Calculated properties

Compound & Symmetry & Case & Theory & Remark & Result \\
\hline
reaction Ru(CH2CHCH2)2(cod)* + O* → Ru(CH2CHCH2)2* + cyclo[CH(O)CH2CH2CHCHCH2CH2CH]* on Ru(0001) precovered with 7.5 O per nm² & - & 1.59 nm² cell, cod: 1,5-cyclooctadiene & RPBE//rev-vdW-DF2 & only an estimate, as no saddle converged & barrier height from the separately adsorbed reactants 4.11 eV \\
Ni & Fm-3m & free-standing 0.4 nm thick (111) film, 2 atomic layers & PBEsol & this method missed its lab check on elements' work functions & work function Φ 5.19 eV \\
an O vacancy near the interface of amorphous La2O3 on amorphous SiO2 & - & 0.3 Å into the amorphous SiO2 from interface 1, total charge 0, reaction: the O vacancy + H2 → 2 H on its cations & RPBE & one path at one site in one model; the H2 is bound to the site; the start is hardly a minimum; not checked against measurements & forward reaction barrier 0.06 eV; ΔE$_{rxn}$ -0.70 eV \\
4H-silicon carbide & - & complex formed by B substituting for Si and Mg substituting for Si, 4H polytype, charge +1, spin 1, on the quasi-cubic site of Si and the quasi-cubic site of Si, about C1 symmetry, nucleus: C with 3 Si at 1.85 to 1.87 Å and 1 Mg at 2.15 Å, with the most spin & PBEsol on HSE06 geometries & - & ¹³C isotropic hyperfine parameter a$_{iso}$ 12.2 MHz; dipolar ¹³C hyperfine coupling constant T (A∥ = a$_{iso}$ + 2T) 15.8 MHz; integrated spin magnetization in the atom's Voronoi volume 0.351 electrons \\
Sn_4 cluster on the clean wurtzite ZnO(10$\bar{1}$0) surface & - & no reaction with the surface & r²SCAN+rVV10 & this method missed its lab check & ΔE(upright or heaped − flat-lying) 0.81 eV \\
SiHCl$_3$* → SiHCl$_2$* + Cl* on TaSi$_2$(10$\bar{1}$2), Si-terminated, 7.9 CH$_3$O nm⁻² precoverage & - & surface cell area 1.53 nm² & rev-vdW-DF2 & the layer has a lower arrangement that the search missed; the surface itself rearranges; counts from the reactant's rearranged layer; the top may be too high, as its layer is in a higher form than the reactant's; the search may have missed a lower arrangement of the layer; may include a further rebuilding of the surface; the barrier may be too low, as DFT didn't follow the whole path & length of the breaking Si-Cl bond in the transition state 2.71 angstrom; absolute value of the transition-state imaginary frequency, frozen slab 130 cm-1; net Bader charge of the adsorbate at the transition state -0.85 e; zero-point energy contribution to the forward activation barrier -0.07 eV \\
AlClI$_2$ adspecies on the Al termination of Ni$_2$Al$_3$(10$\bar{1}$1) & - & - & rev-vdW-DF2 & - & vibrational zero-point energy change accompanying adsorption 0.01 eV; Bader charge on the adsorbate (net) -1.21 e; adsorbate-induced work function change, one adsorbate per 1.21 nm² 0.74 eV; wavenumber of the stiffest harmonic adsorbate mode 499 cm-1 \\
clean m-ZrO$_2$($\bar{1}$11) & - & surface Zr atom (bonded to 6 O, and to N of the adsorbate; 1.3 Å below the adsorbate-free surface's top heavy atom) beside intact adsorbed SiH2(NEt2)2, at a coverage of 0.75/nm² & HSE06 ΔSCF on r²SCAN+rVV10 geometries & its lab check passed, but had no case like this; its calibration, in a metal, may not carry over; less sure for a transition metal in a compound & BE(Zr 3d5/2) relative to E$_{vac}$ of the surface prior to adsorption (single-line experimental calibration) 186.96 eV \\
vacancy-compensated Si-doped zinc-blende Zn$_{0.67}$Mg$_{0.33}$O (Si on 2.08% and vacancies on 2.08% of cation sites) & - & fully relaxed Zn$_{30}$Mg$_{16}$SiO$_{48}$ supercell, one special quasi-random structure & PBEsol & not checked against measurements & unit-cell parameter a 4.550 angstrom \\
wurtzite gallium nitride & - & complex formed by Mn substituting for Ga and a Ga monovacancy, charge -2, spin 3/2, about Cs symmetry, nucleus: Ga with 4 N at 1.94 to 1.96 Å, 3.18 Å from the atom with the most spin & HSE06 & may be spin-contaminated; the isotropic part lacks core polarization & isotropic hyperfine parameter a(⁶⁹Ga) 15.3 MHz; axial hyperfine coupling constant b of ⁶⁹Ga (with A∥ = a + 2b) 0.61 MHz \\
bare AlN(10-10) & - & surface Al atom (bonded to 4 N, and to W of the adsorbate; 1.1 Å below the adsorbate-free surface's top heavy atom) beside reacted W(NtBu)2(NMe2)2 (split into C10H24N3W (on Al and N) and C2H6N (on Al)), coverage 0.59 per nm² & r²SCAN+rVV10 & other products may be lower & min. Al-N bond distance 1.80 angstrom; maximum Al–N bond length 1.90 angstrom; Al–W bond length to the adsorbate 2.61 angstrom \\
(101) surface of α-cristobalite SiO$_2$ with a single-silanol density of 4.9 nm⁻² & - & surface O atom (bonded to Si, and to Si of the adsorbate; 0.1 Å below the adsorbate-free surface's top heavy atom; one of 2 alike) beside the adsorbed product of the step O-H* + O-SiCl3* → (O)2SiCl2* + HCl (earlier: SiCl4 binds at O-H and loses Cl as HCl), at a coverage of 0.61/nm² & HSE06 ΔSCF on r²SCAN+rVV10 geometries & its lab check passed, but had no case like this; the product may have lower forms & BE(O 1s) relative to E$_{vac}$ of the surface prior to adsorption (single-line experimental calibration) 538.55 eV; O 1s binding energy shift relative to the substrate peak 0.60 eV \\